When an O atom (bonded to 2 Ga and 1 Zn; 3.30 Å from the defect) at interstitial H (charge -1; as a hydroxyl; nearest metals Ga at 2.3 Å, Zn at 2.5 Å, Ga at 2.5 Å, Ga at 2.8 Å and Zn at 3.0 Å) in amorphous mixed oxide of indium, gallium and zinc in the atomic proportions 1:1:2 is calculated with r²SCAN (remark: such values missed their lab check; a learned potential made the glass; metals trap two of the electrons, and in HSE06 such forms are almost never as stable as charge +1; includes a lasting rearrangement of the glass), the ¹⁷O NMR quadrupolar coupling parameter C_Q is 5.08 MHz and the η (EFG) is 0.24.
We ran HSE06 on r2SCAN geometries on an O atom (bonded to 2 In and 1 Zn; 3.24 Å from the defect) at two interstitial H from a split H2 (charge 0; as one H on metal and a hydroxyl; the metals nearest to either H are In at 1.7 Å, Zn at 2.4 Å, Zn at 2.4 Å, In at 2.8 Å and Zn at 3.4 Å) in reduced-density amorphous InGaZnO<sub>4</sub> (ρ = 4.75 g cm⁻³) (remark: such values missed their lab check; a learned potential made the glass; the structure isn't a minimum in HSE06) and found that its ¹⁷O NMR quadrupolar coupling parameter C_Q is 4.85 MHz.
When an O atom (bonded to 1 Ga and 2 Zn at 1.82 to 1.94 Å) in amorphous Ga-Zn oxide (Ga:Zn = 2:1) (defect-free, quenched sample 3) is calculated with r2SCAN with semicore states (remark: such values missed their lab check; a learned potential made the glass), the ¹⁷O NMR quadrupolar coupling parameter C_Q is 4.14 MHz.
When an O atom (bonded to 3 In and 1 Ga at 1.93 to 2.26 Å) in amorphous In-Ga oxide (In:Ga = 2:1) (defect-free, quenched sample 3) is calculated with r2SCAN with semicore states (remark: such values missed their lab check; a learned potential made the glass), the ¹⁷O NMR quadrupolar coupling parameter C_Q is 2.87 MHz.
When an O atom (bonded to 1 In and 3 Zn; 3.45 Å from the defect) at an O vacancy (charge 0; the missing O was bonded to 1 In and 3 Zn; nearest metals In at 1.7 Å, Zn at 1.8 Å, Zn at 2.1 Å, Zn at 2.5 Å and In at 3.3 Å) in amorphous In-Zn oxide (In:Zn = 1:3) is calculated with LAK on r2SCAN geometries (remark: such values missed their lab check; a learned potential made the glass; it may ionize in a larger cell), the ¹⁷O NMR quadrupolar coupling parameter C_Q is 2.10 MHz.
When an O atom (bonded to 3 Ga; 3.17 Å from the defect) at an O vacancy holding one H (charge -1; as H on metal; the missing O was bonded to 2 Ga and 1 Zn; nearest metals Ga at 1.5 Å, Ga at 1.7 Å, Zn at 2.3 Å, Ga at 3.2 Å and Ga at 3.3 Å) in amorphous mixed oxide of indium, gallium and zinc in the atomic proportions 1:3:2 is calculated with LAK on r2SCAN geometries (remark: such values missed their lab check; a learned potential made the glass; metals trap two of the electrons, and in HSE06 such forms are almost never as stable as charge +1), the ¹⁷O NMR quadrupolar coupling parameter C_Q is 4.32 MHz.
We ran HSE06 on r2SCAN geometries on an O atom (bonded to 3 In and 1 Ga; 2.58 Å from the defect) at an O vacancy with one H 3.6 Å away (charge -1; as H on metal; the missing O was bonded to 3 In; the metals nearest to the vacant site are Ga at 1.7 Å, In at 1.7 Å, In at 2.3 Å, In at 3.1 Å and In at 3.1 Å) in amorphous mixed oxide of indium, gallium and zinc in the atomic proportions 3:1:1 (remark: such values missed their lab check; a learned potential made the glass; it may ionize in a larger cell; metals trap two of the electrons, and in HSE06 such forms are almost never as stable as charge +1) and found that its ¹⁷O NMR quadrupolar coupling parameter C_Q is 3.98 MHz.
We ran LAK on r2SCAN geometries on an O atom (bonded to 3 Ga; 3.15 Å from the defect) at an O vacancy (charge 0; the missing O was bonded to 1 Ga and 3 Zn; nearest metals Ga at 1.6 Å, Zn at 1.6 Å, Zn at 2.1 Å, Zn at 2.4 Å and Ga at 3.4 Å) in amorphous mixed oxide of indium, gallium and zinc in the atomic proportions 1:3:6 (remark: such values missed their lab check; a learned potential made the glass) and found that its ¹⁷O NMR quadrupolar coupling parameter C_Q is 4.19 MHz.
When an O atom (bonded to 2 In and 1 Ga at 1.83 to 2.14 Å) in amorphous indium gallium oxide with an atomic In:Ga ratio of 1:1 (defect-free, quenched sample 7) is calculated with LAK on r2SCAN geometries (remark: such values missed their lab check; a learned potential made the glass), the ¹⁷O NMR quadrupolar coupling parameter C_Q is 3.94 MHz.
When an O atom (bonded to 4 Zn at 1.95 to 2.01 Å) in amorphous indium zinc oxide with an atomic In:Zn ratio of 1:5 (defect-free, quenched sample 6) is calculated with LAK on r2SCAN geometries (remark: such values missed their lab check; a learned potential made the glass), the ¹⁷O NMR quadrupolar coupling parameter C_Q is 1.33 MHz.
We ran r²SCAN on an O atom (bonded to 1 In and 2 Ga; 3.36 Å from the defect) at interstitial H (charge -1; as a hydroxyl; nearest metals Ga at 2.5 Å, Ga at 2.6 Å, Ga at 2.8 Å, Ga at 3.0 Å and Ga at 3.2 Å) in amorphous In-Ga oxide (In:Ga = 1:5) (remark: such values missed their lab check; a learned potential made the glass; metals trap two of the electrons, and in HSE06 such forms are almost never as stable as charge +1; includes a lasting rearrangement of the glass) and found that its ¹⁷O NMR quadrupolar coupling parameter C_Q is 5.83 MHz and its η (EFG) is 0.36.
We ran LAK on r2SCAN geometries on an O atom (bonded to 1 In, 1 Ga and 1 Zn at 1.86 to 2.15 Å) in amorphous mixed oxide of indium, gallium and zinc in the atomic proportions 2:1:3 (defect-free, quenched sample 6) (remark: such values missed their lab check; a learned potential made the glass) and found that its ¹⁷O NMR quadrupolar coupling parameter C_Q is 4.84 MHz.
When an O atom (bonded to 4 In; 3.77 Å from the defect) at an O vacancy holding two H (charge +2; as one H on metal and a hydroxyl; the missing O was bonded to 4 In; nearest metals In at 2.1 Å, In at 2.1 Å, In at 2.4 Å, In at 2.6 Å and In at 3.5 Å) in amorphous In<sub>2</sub>O<sub>3</sub> (a-In<sub>2</sub>O<sub>3</sub>) is calculated with LAK on r2SCAN geometries (remark: such values missed their lab check; a learned potential made the glass), the ¹⁷O NMR quadrupolar coupling parameter C_Q is 4.79 MHz.
When an O atom (bonded to 1 In and 2 Ga at 1.83 to 2.19 Å) in amorphous mixed oxide of indium, gallium and zinc in the atomic proportions 1:2:1 (defect-free, quenched sample 6) is calculated with LAK on r2SCAN geometries (remark: such values missed their lab check; a learned potential made the glass), the ¹⁷O NMR quadrupolar coupling parameter C_Q is 5.41 MHz.
When an O atom (bonded to 1 In and 2 Ga; 3.12 Å from the defect) at an O vacancy holding two H (charge +2; as one H on metal and a hydroxyl; the missing O was bonded to 2 In and 1 Ga; nearest metals Ga at 1.9 Å, In at 2.7 Å, Ga at 3.0 Å, Ga at 3.2 Å and In at 3.4 Å) in amorphous indium gallium oxide with an atomic In:Ga ratio of 1:2 is calculated with LAK on r2SCAN geometries (remark: such values missed their lab check; a learned potential made the glass), the ¹⁷O NMR quadrupolar coupling parameter C_Q is 3.87 MHz.
We ran HSE06 on r2SCAN geometries on an O atom (bonded to 4 In; 3.70 Å from the defect) at an O vacancy (charge +2; the missing O was bonded to 3 In; nearest metals In at 2.3 Å, In at 2.5 Å, In at 2.8 Å, In at 3.0 Å and In at 3.1 Å) in amorphous mixed oxide of indium, gallium and zinc in the atomic proportions 4:1:1 (remark: such values missed their lab check; a learned potential made the glass) and found that its ¹⁷O NMR quadrupolar coupling parameter C_Q is -2.59 MHz.